First-principles data

r²SCAN run on InGaZnO4 with an amorphous structure, O atom (bonded to 1 In, 1 Ga and 1 Zn; 3.89 Å from the defect) at interstitial H (charge -1; as H on metal; nearest metals Zn at 1.6 Å, Zn at 1.8 Å, In at 2.7 Å, In at 2.7 Å and Zn at 3.2 Å) (remark: not checked against measurements; a learned potential made the glass; usually not the lowest form at this charge; includes a lasting rearrangement of the glass; without the cell's charged background, about 0.2 eV higher per unit of positive charge; with the core hole its sign may differ) finished: initial-state O 1s binding-energy shift (relative to its element's mean in the defect-free film) = -0.01 eV, initial-state O 1s binding-energy shift (relative to the same atom without the defect) = -0.02 eV